| compound | space group | case | theory | remark | result | experimental value |
|---|---|---|---|---|---|---|
| Ta₃IrRh₂ | P4/mmm | (101)-oriented surface, 8.3-Å-thick slab | PET-MAD-S 1.6 (machine-learned potential) | - | surface energy σ 2.88 J m⁻² | - |
| Co₂Pd₃Ni₄ | C2/m | (110)-oriented surface, 10.2-Å-thick slab | GGA-PBEsol | - | E_vac − EF 4.73 eV | - |
| GaAl₂P₂Sb | I4̄m2 | Al-site In (InAl), 1/10 substitution | r²SCAN | - | cell length a 4.042 angstrom; unit cell dimension c 17.24 angstrom; average nearest-neighbor distance at the 4-coordinate dopant site 2.647 angstrom; ΔV/V (per-atom volumes) 1.347 % | - |
| MoIr₅ | C2/m | (010)-oriented surface, 7.7-Å-thick slab | HSE12+SOC | doubtful: it includes the strain energy of another functional's geometry | surface energy σ 3.57 J m⁻² | - |
| TaW₆Al | P4/mmm | Al-site Ge (GeAl), 1/4 substitution | r²SCAN | - | substitution energy 0.77 eV | - |
| SrCu₄Ga₄ | I4/m | (101)-oriented surface, 7.9-Å-thick slab | BEEF-vdW | - | E_vac − EF 4.45 eV | - |
| TiPtAu | - | thin film exposing the (001) face, thickness ≈ 8 Å, indices referred to the ordered cell | HSE | - | calculated energy gap 0.00 eV | - |
| In₃GaP₄ | P4̄m2 | Ga-site Ge (GeGa), 1/4 substitution | DFT-LDA | doubtful: it includes the strain energy of another functional's geometry | substitution energy 1.23 eV | - |
| Ti₄InN₂S | P6̄m2 | neutral S vacancy (VS), 32 atoms per supercell, pure elements as reference | r2SCAN+rVV10 | - | E_form 3.76 eV | - |
| PbTi3O7 | P21/m | Ta substituting for Ti (site 3 of 3), 1 in 12 | HSE | doubtful: it includes the strain energy of another functional's geometry | substitution energy 1.70 eV | - |
| C₂NH₈Br | P2₁/m | N-site Ge (GeN), 1/4 substitution | rVV10 | - | calculated widest gap in the density of states around EF 3.811 eV; calculated highest occupied to lowest unoccupied eigenvalue gap 0.049 eV | - |
| LiInSe₂ (lithium indium diselenide) | R3̄m | (101̄0)-oriented surface, 6.7-Å-thick slab | HSE | - | calculated energy gap 2.14 eV | bulk LiInSe2 (Pna21): band gap = 2.83 eV (298 K) |